DFT results

compound  system  theory  remark  result
amorphous-phase Al$_{3}$O$_{3}$N  reaction Al-O + HCl → Al-Cl + H-O of one molecule with one Al-O bond, cleavage of one typical 1.76 Å bond between the attacked Al (bonded to 2 O, 2 N) and O (bonded to 3 Al, at 93° and 137° to the cleaved bond)  r2SCAN+rVV10  a learned potential made the glass; the attacked bond doesn't fully break  theoretical gap of the cell at Γ (at the transition state) 3.89 eV; theoretical gap of the cell at Γ (in the product) 3.94 eV
silicon-rich hydrogenated amorphous silicon nitride (SiN:H) with 13% H (modelled as Si52N56H16)  reaction Si-Si + HCl → Si-Cl + H-Si of one molecule with one Si-Si bond, at one 2.43 Å bond picked for a low transition state, with the attacked Si bonded to 3 N and 1 Si, and the leaving Si to 1 H, 2 N and 1 Si at angles of 106°, 110° and 117° to the bond  PBE0-D3(BJ) on r2SCAN+rVV10 geometries  the glass is a bond-switching model  theoretical gap of the cell at Γ (before the molecule comes) 3.99 eV; theoretical gap of the cell at Γ (with the molecule beside it, before it reacts) 3.97 eV
amorphous-phase Ta$_{3}$N$_{5}$  reaction Ta-N + H2 → Ta-H + H-N of one molecule with one Ta-N bond, for one 2.15 Å bond chosen as representative, with 6 N around the Ta under attack and 4 Ta around the leaving N, at 77°, 103° and 163° to the bond  PBE0-D3(BJ) on r2SCAN+rVV10 geometries  a learned potential made the glass; the attacked bond doesn't fully break  theoretical gap of the cell at Γ (at the transition state) 3.04 eV; theoretical gap of the cell at Γ (in the product) 2.94 eV
amorphous-phase InGaZnO$_{4}$  reaction Ga-O + H2O → Ga-OH + H-O of one molecule with one Ga-O bond, at one typical 1.84 Å bond of the attacked GaO4 unit, leaving O shared by 2 Ga and 1 Zn, its other bonds at 115° and 122° to this one  r2SCAN+rVV10  a learned potential made the glass  theoretical gap of the cell at Γ (before the molecule comes) 1.43 eV; theoretical gap of the cell at Γ (with the molecule beside it, before it reacts) 1.48 eV
amorphous-phase HfSiO$_{4}$  reaction Si-O + HBr → Si-Br + H-O of one molecule with one Si-O bond, one bond selected for low TS and product energies, r = 1.6 Å, CN(attacked Si) = 4 O, CN(leaving O) = 2 Si, angle at the leaving atom 130°  r2SCAN+rVV10  a learned potential made the glass; the attacked bond doesn't fully break  theoretical gap of the cell at Γ (in the product) 4.90 eV
amorphous-phase CaMgSi$_{2}$O$_{6}$  reaction Mg-O + HF → Mg-F + H-O of one molecule with one Mg-O bond, at one 1.92 Å bond picked for a low transition state, with the attacked Mg bonded to 5 O, and the leaving O to 1 Si, 1 Mg and 1 Ca at angles of 119° and 131° to the bond  PBE0-D3(BJ) on r2SCAN+rVV10 geometries  a learned potential made the glass; the molecule falls apart with no barrier; the attacked bond doesn't fully break  theoretical gap of the cell at Γ (in the product) 6.67 eV
a-Si:H with 10 at.% H (H$_{12}$Si$_{108}$ model)  reaction Si-Si + CH3OH → Si-OCH3 + H-Si of one molecule with one Si-Si bond, at one 2.45 Å bond picked for a low transition state, with the attacked Si bonded to 1 H and 3 Si, and the leaving Si to 4 Si at angles of 109°, 119° and 122° to the bond  r2SCAN+rVV10  a learned potential made the glass  theoretical gap of the cell at Γ (before the molecule comes) 1.25 eV; theoretical gap of the cell at Γ (with the molecule beside it, before it reacts) 1.26 eV; theoretical gap of the cell at Γ (at the transition state) 1.13 eV; theoretical gap of the cell at Γ (in the product) 1.26 eV
amorphous-phase SrTiO$_{3}$  reaction Sr-O + NH3 → Sr-NH2 + H-O of one molecule with one Sr-O bond, at one 2.54 Å bond chosen for a low-lying TS, where the attacked Sr has 6 O neighbors and the leaving O has 1 Ti and 3 Sr, at 98°, 109° and 133° to the bond  PBE0-D3(BJ) on r2SCAN+rVV10 geometries  a learned potential made the glass; the attacked bond doesn't fully break  theoretical gap of the cell at Γ (at the transition state) 5.34 eV; theoretical gap of the cell at Γ (in the product) 5.24 eV
amorphous-phase Hf$_{2}$Si$_{2}$O$_{5}$N$_{2}$  reaction Si-O + HBr → Si-Br + H-O of one molecule with one Si-O bond, local environment of one typical 1.59 Å bond: 4 O around the attacked Si, 1 Si and 1 Hf around the departing O, with a 129° bond angle at the latter  PBE0-D3(BJ) on r2SCAN+rVV10 geometries  a learned potential made the glass; the molecule splits at another bond first; the attacked bond doesn't fully break  theoretical gap of the cell at Γ (in the product) 5.31 eV
amorphous-phase As$_{2}$Se$_{3}$  reaction As-As + HCl → As-Cl + H-As of one molecule with one As-As bond, chosen typical bond 2.5 Å, attacked As 2×Se + 1×As, leaving As 2×Se + 1×As at 89°, 101° to the bond  PBE0-D3(BJ) on r2SCAN+rVV10 geometries  a learned potential made the glass  theoretical gap of the cell at Γ (before the molecule comes) 2.53 eV; theoretical gap of the cell at Γ (with the molecule beside it, before it reacts) 2.47 eV; theoretical gap of the cell at Γ (in the product) 2.50 eV
phosphosilicate glass with one P to eight Si (modelled as Si32P4O74)  reaction P=O + HCl → P(Cl)-OH of one molecule with one P=O bond, at one 1.45 Å bond picked for a low transition state, with the attacked P bonded to 4 O, and the double bond's O to 1 P  PBE0-D3(BJ) on r2SCAN+rVV10 geometries  the glass is a bond-switching model  theoretical gap of the cell at Γ (before the molecule comes) 7.51 eV; theoretical gap of the cell at Γ (with the molecule beside it, before it reacts) 7.29 eV; theoretical gap of the cell at Γ (in the product) 7.01 eV
amorphous Zr2Al2O7  reaction Al-O + HCl → Al-Cl + H-O of one molecule with one Al-O bond, at one 1.74 Å bond picked for a low transition state, with the attacked Al bonded to 4 O, and the leaving O to 2 Al and 1 Zr at angles of 115° and 129° to the bond  r2SCAN+rVV10  a learned potential made the glass; the molecule splits at another bond first; the attacked bond doesn't fully break  theoretical gap of the cell at Γ (in the product) 3.92 eV